Formula & Symmetry & System & Functional & Remark & Result \\
\hline
Sc8C3N & No. 166 & neutral interstitial H (H_{i}), 48-atom simulation cell, with respect to the elemental phases & r2SCAN & - & energy of formation -1.03 eV \\
HfSnS3Se(110) surface & No. 44 & 5.2 Å slab & HSE06 & - & mean NN distance 2.415 Å; height difference between the highest and lowest nuclei in the film 3.790 Å; closest atom–atom distance 2.369 Å \\
ScNbC2 & No. 194 & - & HSE03 & - & theoretical energy gap 0.00 eV \\
HfB & Cmcm & - & HSEsol & - & DOS near E_F (about ±0.2 eV) 0.324 states/eV per atom; average v_F 6.509 10⁵ m/s \\
CoIrAl2O8 & Immm & - & PBEsol & - & DOS near E_F (about ±0.4 eV) 0.433 states/eV per atom; spin polarisation near the Fermi level -21.96 %; maximum local spin moment 0.509 Bohr magnetons \\
Ba2Pt3Zn6 & No. 157 & neutral Zn-site vacancy (V_{Zn}) (8-fold site), 33 atoms per supercell & HSE06 & - & DOS near E_F (about ±0.4 eV) 0.314 states/eV per atom \\
PdAl & P213 & - & AM05 & - & DOS near E_F (about ±0.4 eV) 0.275 states/eV per atom \\
FePt2(001) surface & No. 141 & 11.5 Å slab & HSE06 & - & theoretical energy gap 0.00 eV \\
Ti4C2PSe(11-20) surface & No. 187 & 4.8 Å slab & HSE06 & doubtful: it includes the strain energy of another functional's geometry & surface energy σ 2.26 J/m² \\
Zr8CN2(010) surface & No. 12 & 3.8 Å slab & PBEsol & - & electron work function 3.37 eV \\
Sc3Pt2Sn3 & No. 189 & - & r2SCAN & - & unit-cell parameter a 7.442 Å; c 3.404 Å; D_calc 8.963 g/cm³; mean NN distance 2.841 Å; closest atom–atom distance 2.835 Å \\
NbW3Se7Te & No. 156 & neutral Se-site vacancy (V_{Se}) (site 4 of 7), 48 atoms per supercell & rVV10 & - & DOS near E_F (about ±0.4 eV) 0.192 states/eV per atom \\
Mn2Pd6Ag(100) surface & No. 12 & 8.2 Å slab & HSE03 & not the ground state & net magnetic moment μ 1.11 μB per atom \\
Cu7Al6 & No. 166 & - & EAM (force field) & without LO-TO splitting & highest-frequency Γ mode without LO–TO splitting 314 1/cm \\
WMoSiGe3(010) surface & No. 8 & 8.2 Å slab & HSE06 & - & DOS near E_F (about ±0.2 eV) 0.476 states/eV per atom \\
Th3P4-type Pa3As4 & - & substitutional Bi on the As site (Bi_{As}), site fraction 1/16 & PBEsol & - & ΔE_sub 1.97 eV \\
SrWO4 & No. 15 & substitutional Rh on the W site (Rh_{W}), site fraction 1/4 & MS-B86bl & doubtful: it includes the strain energy of another functional's geometry & ΔE_sub 8.26 eV \\
SnGeSi4 & No. 119 & neutral Si-site vacancy (V_{Si}) (next to 2 Ge and 2 Si), 30-atom simulation cell, with respect to the elemental phases & PBEsol & - & energy of formation 2.83 eV \\
La5As4S(110) surface & No. 139 & 9.1 Å slab & TM & doubtful: it includes the strain energy of another functional's geometry & surface energy σ 0.73 J/m² \\
Mg3Zr4 & No. 139 & - & PBEsol & - & mean atomic volume 22.3 Å³ per atom \\
Sr2Zn5Sn3 & No. 99 & neutral Sr-site vacancy (V_{Sr}) (next to 4 Sn and 12 Zn), 30 atoms per supercell & PBEsol & - & DOS near E_F (about ±0.4 eV) 0.309 states/eV per atom \\
HfAs & No. 160 & neutral Hf-site vacancy (V_{Hf}) (site 1 of 2), 28 atoms per supercell & HSE06 & - & DOS near E_F (about ±0.4 eV) 0.327 states/eV per atom \\
GdP5(001) surface & No. 11 & 15.5 Å slab & CHGNet 0.3.0 (machine-learned potential) & doubtful: the cells may differ in a second way, such as a distortion that only some of them made, so their differences needn't come from the stated change & surface energy σ 0.50 J/m² \\
LaYBC2 & No. 107 & neutral La antisite on the Y site (La_{Y}), 25 atoms per supercell & optB88-vdW & - & DOS near E_F (about ±0.4 eV) 0.280 states/eV per atom \\
Sr4ZnIn3 & P4/mmm & (110) surface, 13.9 Å film & r2SCAN & - & electron work function 2.97 eV \\
Ba3Sr2In4 & No. 164 & substitutional Na on the Sr site (Na_{Sr}), site fraction 1/8 & PET-MAD-S 1.6 (machine-learned potential) & - & ΔE_sub 0.69 eV \\
ZrAuGa2 & No. 123 & neutral Zr antisite on the Au site (Zr_{Au}), 32 atoms per supercell & r2SCAN & - & DOS near E_F (about ±0.4 eV) 0.354 states/eV per atom \\
YNiP2 & No. 119 & substitutional Te on the P site (Te_{P}), site fraction 1/18 & GAM & - & DOS near E_F (about ±0.4 eV) 0.304 states/eV per atom \\
MgScZr & - & slab cut parallel to the (100) plane, approximately 8 Å thick, with Al on the outermost Mg sites & PBEsol & - & DOS near E_F (about ±0.2 eV) 1.187 states/eV per atom \\
HfIn2 & No. 123 & neutral interstitial C (C_{i}), 24 atoms per supercell & r2SCAN & - & DOS near E_F (about ±0.4 eV) 0.560 states/eV per atom \\
MnCu2Ga & No. 123 & neutral Cu antisite on the Ga site (Cu_{Ga}), 32-atom simulation cell, with respect to the elemental phases & r²SCAN+rVV10 & - & energy of formation 0.64 eV \\
YbOBr & No. 129 & - & HSE06+D3(BJ) & doubtful; 4f levels left out & theoretical widest DOS gap near the Fermi level E_F 5.542 eV \\